Compound & Symmetry & Case & Functional & Remark & Result \\
\hline
alpha-ZrNBr & - & - & r2SCAN+D4 & - & magnetization M 0.00 μB/atom \\
Na15Li2Te2 (sodium lithium telluride) & I4/mmm & no spin & GGA-PBE & - & cell volume per atom 34.3 Å^3/atom \\
TlAgHgTeSe & Cmc21 & - & G0W0@r2SCAN (with r2SCAN's spin-orbit coupling added) & - & calculated lowest direct G₀W₀ quasiparticle gap including SOC 1.67 eV; calculated energy difference between the lowest direct and fundamental quasiparticle gaps (G₀W₀ including spin–orbit coupling) 0.24 eV \\
RaRhO3 (radium rhodium oxide) & P63/mmc & - & r²SCAN & the magnetic order is undecided & largest atomic magnetic moment 0.23 Bohr magnetons; magnetic polarization J 0.08 T; Fermi-level spin polarization magnitude 60 %; FM stabilisation energy against the most favourable competing order 2 meV per magnetic atom \\
SrAc2O4 (strontium actinium oxide) & R3m & - & r²SCAN & - & calculated smallest valence-to-conduction band separation at the same k-point 4.06 eV \\
Re4CoSi (rhenium cobalt silicide) & I422 & - & r²SCAN & - & formation enthalpy -0.11 eV/atom \\
Mn3RhC & Pm-3m & - & r²SCAN & - & theoretical density 7.60 g/cm^3; ΔE vs. competing phases 94 meV/atom; cohesive energy (E_coh) 4.72 eV/atom; electronic DOS g(EF) 0.49 per eV per atom \\
YHBr2 & P63/mmc & - & HSE06+D3 & - & calculated E_gap 4.55 eV \\
Hf5Sn2Se12 (hafnium tin selenide) & C2/m & - & HSE06 & - & calculated E_gap 1.23 eV \\
NbV5Ge2C & Amm2 & - & r²SCAN & - & formation enthalpy -0.42 eV/atom \\
Mo2GaC MAX phase & P63/mmc & - & r²SCAN & - & cell volume per atom 13.2 Å^3/atom \\
CuCr2O7 (copper chromium oxide) & Cmcm & - & r2SCAN+U & - & theoretical density 2.97 g/cm^3; ΔE vs. competing phases 15 meV/atom \\